{"compound": "Au3K3As2", "space_group": "R-3m", "method": "r2SCAN+rVV10", "rms atomic displacement of potassium per Cartesian direction at 0 K [angstrom]": 0.068, "rms atomic displacement of gold per Cartesian direction at 0 K [angstrom]": 0.041, "rms atomic displacement of arsenic per Cartesian direction at 0 K [angstrom]": 0.046}
{"compound": "SbB2O4F", "space_group": "P3_2", "system": "CB electrons", "method": "r2SCAN + SOC", "Seebeck coefficient S at T = 300 K and doping concentration 1e+18 cm⁻³ [uV/K]": -668, "Seebeck coefficient S at T = 300 K and doping concentration 1e+19 cm⁻³ [uV/K]": -470, "Seebeck coefficient S at T = 300 K and doping concentration 1e+20 cm⁻³ [uV/K]": -274, "Seebeck coefficient S at T = 300 K and doping concentration 1e+21 cm⁻³ [uV/K]": -99}